Calculated properties

compound & space group & method & bulk modulus [GPa] \\
\hline
alpha-Ni2P2O7 & - & r2SCAN+U & 138 \\
trigonal Fe2Co3Ge & P-3m1 & r2SCAN & 206 \\
orthorhombic BaHgSn2 & Cmcm & r2SCAN+rVV10 & 35 \\
tetragonal La2CdSi2 & P4/mbm & r2SCAN+rVV10 & 69 \\
rhombohedral MgZr4N5 & R-3m & r2SCAN & 229 \\
monoclinic Cr3O8 & C2/m & r2SCAN+U+rVV10 & 37 \\
rhombohedral Mn3CoSi4 & R3 & r2SCAN & 187 \\
monoclinic Tb4Fe29Si5 & C2/m & r2SCAN & 123 \\